Calculated properties

We ran GFN1-xTB (tight binding) on 1T-NbSe₂ (shear strain of +5.4% between the [112̄0] and [0001] directions) (remark: without LO-TO splitting) and found that its highest zone-center phonon is 274 cm⁻¹.
We ran HSE06 on KSbTe2 (P4mm) and found that its calculated smallest direct gap is 0.537 eV.
We ran PET-OMAD-S (machine-learned potential) on the titanium gallium antimonide Ti₂GaSb₃ (P4̄m2) (remark: without LO-TO splitting) and found that its highest zone-center phonon is 259 cm⁻¹.
We ran HSE06 on NiPSe (P3m1) and found that its calculated band gap is 0.00 eV.
When CuInSe2 (P-4m2) (+1.5% biaxial strain in the (001) plane) is calculated with HSE06, the calculated smallest direct gap is 0.576 eV. In the lab, unstrained CuInSe2 (chalcopyrite, I-42d) shows a band gap of 1.01 eV (300 K).
We ran SevenNet-l3i5 (machine-learned potential) on GaTi₄C₂Se (P6̄m2) and found that its lowest optical phonon at the zone centre (negative if imaginary) is 81.93 cm⁻¹.
We ran LDA on ordered Ba₀.₅Sr₀.₅Cu₂ (Immm) and found that its density of states within about 0.2 eV of the Fermi level is 0.411 states/eV per atom.
We ran r²SCAN on Ge₃Si₆C (Cm) (uniaxially strained by +3% along [001]) and found that its volume is 19.2 Å³ per atom.
We ran PBEsol on CaSrSF₂ (I4mm) (SL with (m, n) = (1, 1)) and found that its mean electronic relative permittivity is 3.866, its long-wavelength refractive index (mean over directions) is 1.966 and its birefringence (extraordinary less ordinary index) is -0.165.
We ran rigid-ion Morse (force field) on the lithium scandium tin oxide LiScSn₂O₆ (R3) (uniaxially strained by -2.4% along [0001]) and found that its energy relative to the unstrained cell is 4.351 meV/atom and its uniaxial stress, positive in tension is -4.992 GPa.
When ordered Sr₀.₂₅Ca₀.₇₅S (P4/mmm) is calculated with DD-RSH-CAM, the calculated smallest direct gap is 4.063 eV.
We ran r²SCAN+rVV10 on intermetallic CuInSn (P6₃mc) and found that its volume is 21.3 Å³ per atom.
We ran SCAN on the zirconium niobium molybdenum nitride ZrNbMo₂N₄ (Pmm2) and found that its density of states within about 0.2 eV of the Fermi level is 0.262 states/eV per atom.
When Ag₂MgGeSe₄ (I4̄2m) is calculated with r²SCAN, the formation energy is -0.53 eV per atom.
We ran r²SCAN on GeSi₃C₃Sn (R3m) (remark: without LO-TO splitting) and found that its highest zone-center phonon is 826 cm⁻¹.
We ran PET-OMat-S (machine-learned potential) on LaCo2SiGe (I4mm) and found that its formation energy is -0.66 eV per atom.